Computed values

isolated Mo adatom on Cu(111) whose top layer contains Zr at a fraction of 1/4 by RPBE (remark: not checked against measurements; the added element's arrangement is assumed) => hopping diffusion barrier in the easiest direction 0.048 eV
rutile cell of 8 TiO2 formula units in which silicon replaces 1 of the titanium atoms, (110) film with in-plane lattice parameters fixed to those of SnO2, P1 symmetry, ideal rutile axes ordered a ≤ b by PBEsol (remark: not checked against measurements; for one orientation of the dopants; undoped rutile TiO2 comes out much too soft; includes local shifts around the defects) => mean polar displacement of Ti along a 0.010 Å, mean polar displacement of Ti along b 0.040 Å, mean polar displacement of Ti along c 0.089 Å
Fe–Ge pair (neutral atoms, isolated), in the lowest electronic state located by scalar-relativistic r2SCAN => energy of the next electron configuration found above the lowest (1.3 Å apart) 0.62 eV, energy of the next electron configuration found above the lowest (1.4 Å apart) 0.68 eV, energy of the next electron configuration found above the lowest (1.5 Å apart) 0.57 eV, energy of the next electron configuration found above the lowest (1.6 Å apart) 0.45 eV, energy of the next electron configuration found above the lowest (1.8 Å apart) 0.11 eV, energy of the next electron configuration found above the lowest (2 Å apart) 0.11 eV
gaseous FeS2⁻, anion of: iron disulfide by ωB97M-V//ωB97X-D3(BJ) => ground-state spin multiplicity 6
the reaction MoO2Br2* → MoOBr2* + O* on Mo(321) by optB88-vdW//rev-vdW-DF2 (remark: the same calculation in rev-vdW-DF2 missed its lab check; it probably has a faster way to split; further bonds break past the saddle) => activation barrier from the adsorbed reactant 0.22 eV, energy of the transition state relative to the gas-phase reactant -6.16 eV
hydrolytic cleavage by H3O⁺(aq) of the Si–O bond in Si(OSiH3)2(NH2)-OSiH3 (a molecular model of SiO_xN_y), 1 M etchant, 3 more waters treated explicitly, associative channel by ωB97M-V/SMD//B3LYP-D4 (remark: this method missed its lab check; in ωB97M-V/SMD it lies below a neighboring minimum, so is no barrier from that side) => Gibbs energy of the third transition state relative to the separated reactants (H transfer, 25 °C) 18.5 kJ/mol
Cl–La pair (neutral atoms, isolated), energies in the center-of-mass system, collision at zero impact parameter, lowest state found by scalar-relativistic ωB97M-V (remark: not checked against measurements) => distance of closest approach (at 1000 eV) 0.589 Å, distance of closest approach (at 3000 eV) 0.402 Å
antipolar orthorhombic (Pbca) HfO2 with Al on 6.25% of the cation sites and compensating vacancies on 1.56% of the O sites, with the dopants filling adjacent cation planes in turn, normal to the polar phase's b axis, variable-cell relaxation to zero stress, Hf30Al2O63 supercell by PBEsol (remark: not checked against measurements) => energy relative to the polar Pca21 phase -3.2 meV per formula unit
substitutional Cl on the Si site at the Si-terminated CoSi2(111)/Ru(0001) coincidence interface, one solute per 0.86 nm² of interface, lattice-matched at 7:13 surface cells with a 5.2° twist, mismatch strain of 2% and 2% taken up by Ru by RPBE (remark: the same calculation in r2SCAN missed its lab check; an idealized interface, with no sites tried inside the Ru; the conductor would break within itself first) => Rice-Wang change in the work of separation per solute atom (negative if embrittling) (solute on the CoSi2 fracture surface) -3.05 eV
hydroxylated α-Al2O3(0001), with 15.3 bridging OH per nm², band of the O-H stretch of hydrogen-bonded OH bonded to two Al (one mode per cell) at the reacting site before the step O-H* + SiMe3(NMe2) → O-SiMe3* + HNMe2, 1.4 nm² cell by r2SCAN+rVV10 (remark: such values missed their lab check in r2SCAN+rVV10) => harmonic wavenumber 3584 cm-1, harmonic wavenumber with D in place of H 2609 cm-1
InGaZnO4 in a low-density amorphous state at 5.24 g/cm³, Zn atom (bonded to 4 O at 1.95 to 2.08 Å), defect-free quenched configuration #1 by r2SCAN (remark: such values missed their lab check; a learned potential made the glass) => quadrupole coupling C_Q of ⁶⁷Zn -19.5 MHz, field-gradient asymmetry η 0.39
β-Ga2O3 (C2/m) with F on 1.67% of the O sites (9.5×10²⁰ cm⁻³), periodic array of neutral dopants, site beside 3 Ga (1 of them tetrahedral), at the undoped r2SCAN lattice, site symmetry m, no spin-orbit coupling by TASK on r2SCAN geometries (remark: not checked against measurements; another form is close in energy, and other methods may prefer it) => number of free electrons per dopant 1